DFT results

1. Hf3SnO7 (Pca21, orthorhombic): r²SCAN density 9.39 g/cm³, energy above competing phases 36 meV/atom, cohesive energy 7.17 eV/atom
2. NaZn2AlO4 (Pmn21, orthorhombic): r²SCAN density 4.26 g/cm³, energy above competing phases 19 meV/atom, cohesive energy 4.57 eV/atom